We ran PBEsol on HSE06 geometries on titanium substituting for aluminum paired with yttrium substituting for aluminum in wurtzite aluminum nitride (charge -1, spin 1, about Cs symmetry, nucleus: N with 2 Al at 1.81 Å, 1 Y at 2.12 Å and 1 Ti at 2.18 Å, 2.18 Å from the atom with the most spin) and found that its isotropic hyperfine parameter A$_{iso}$ of ¹⁴N is -2.86 MHz, its ¹⁴N dipolar HFCC A$_{dip}$ (A∥ = A$_{iso}$ + 2A_dip) is -0.55 MHz, its ¹⁴N nuclear quadrupole coupling constant is -1.24 MHz and its spin density integrated over the atom's Voronoi cell is 0.068 electrons.